Simulation summary

Within transition-state theory on r2SCAN+rVV10 (no better than guessing on published processes), the initial uptake of AlCl3 after the inhibitor (dimethylamino)trimethylsilane (100 Pa; a layer with a one-molecule gap in each cell wherever it stays) on Cu(111) (clean) vs. a-SiO$_{2}$ (4.1 OH nm⁻²) (10 Pa precursor partial pressure) (remark: this method missed its lab check on sticking probabilities; first steps on ideal surfaces, not a film's selectivity; one patch of a glass that a learned potential made; the limits are for a further step that takes 1 s or no time; the reference surface relaxed to a lower form; the slab has a lower form; this approach missed its lab check on selectivity; uptake on Cu(111) may be too high; uptake on SiO2 may be too high) is found to have a lower limit of log10 of the uptake-rate ratio Cu(111)/SiO$_{2}$ at 250 °C of -1.7 and an upper bound on log10 of the uptake-rate ratio, Cu(111) to SiO$_{2}$, at 250 °C of 0.0.